First-principles data

Hf impurity replacing Zr at the 180° DW on (010) in the polar o-phase (Pca2_1) of ZrO₂, tetragonal order retained and polar layers in registry across the DW, defect charge 0, site (0, 0, 0) of the nonpolar reference cell, 1 defect/54 Å² of DW, DW propagation by intra-tetrahedral O displacement
functional: LDA on r2SCAN+rVV10 geometries
remark: not checked against measurements; may be far too low, as this method favours a form midway through the step
barrier for the wall to step through the defect (easier direction): 0.156 eV
barrier for the wall to step through the defect (harder direction): 0.199 eV
barrier for the same area of wall without the defect: 0.174 eV

Si substituting for Al paired with C substituting for N at the 180° domain wall on (112̄0) in wurtzite AlN, armchair inversion domain boundary, charge state 0, defect pair at (0.333, 0.667, 0) and (0.333, 0.667, -0.5) in the nonpolar parent cell, wall area 107 Å² per pair, wall kept planar during motion
functional: PBEsol on r2SCAN+rVV10 geometries
remark: not checked against measurements
barrier for the wall to step through the defect (easier direction): 1.262 eV
barrier for the wall to step through the defect (harder direction): 1.928 eV
highest overall climb for the wall to pass the defect (easier direction): 1.912 eV
highest overall climb for the wall to pass the defect (harder direction): 2.614 eV
barrier for the same area of wall without the defect: 1.873 eV

La impurity replacing Hf at the 180° DW on (010) in the polar o-phase (Pca2_1) of HfO₂, in-register polar layers, tetragonal pattern unchanged, biaxial strain -2% normal to the polar axis, defect charge -1, non-polar parent-cell position (0, 0, 0), 1 defect/52 Å² of wall, oxygen not leaving its cation tetrahedron as the wall moves
functional: LDA on r2SCAN+rVV10 geometries
remark: not checked against measurements; the wall slides freely from some places; uncorrected for its images' field, which can attract the wall; may be far too low, as this method favours a form midway through the step
barrier for the wall to step through the defect (easier direction): 0.001 eV
barrier for the wall to step through the defect (harder direction): 0.790 eV

wurtzite ZnO with In replacing Zn at the 180° domain wall on (213̄0), IDB* inversion domain boundary, kinks every 2½ unit cells, wall step by motion of these kinks, defect charge +1, 1 defect per 89 Å² of wall
functional: HSE06 on r2SCAN+rVV10 geometries
remark: not checked against measurements; uncorrected for its images' field, which can attract the wall
barrier for the wall to step through the defect (easier direction): 0.255 eV
barrier for the wall to step through the defect (harder direction): 0.258 eV
highest overall climb for the wall to pass the defect (easier direction): 0.524 eV
highest overall climb for the wall to pass the defect (harder direction): 0.550 eV

Zn in place of Al at the 180° domain wall on (10-10) in wurtzite AlN, the zigzag inversion boundary IDB*, charge -1, one defect per 185 Å² of wall, wall moving held flat
functional: LDA on r2SCAN+rVV10 geometries
remark: not checked against measurements; uncorrected for its images' field, which can attract the wall
barrier for the wall to step through the defect (easier direction): 5.405 eV
barrier for the wall to step through the defect (harder direction): 5.620 eV
highest overall climb for the wall to pass the defect (easier direction): 5.874 eV
highest overall climb for the wall to pass the defect (harder direction): 5.895 eV

wurtzite ZnO with Sc replacing Zn at the 180° domain wall on (213̄0), IDB* inversion domain boundary, kinks every 2½ unit cells, wall step by motion of these kinks, defect charge +1, 1 defect per 89 Å² of wall
functional: LDA on r2SCAN+rVV10 geometries
remark: not checked against measurements; uncorrected for its images' field, which can attract the wall
barrier for the wall to step through the defect (easier direction): 0.226 eV
barrier for the wall to step through the defect (harder direction): 0.226 eV
highest overall climb for the wall to pass the defect (easier direction): 0.583 eV
highest overall climb for the wall to pass the defect (harder direction): 0.583 eV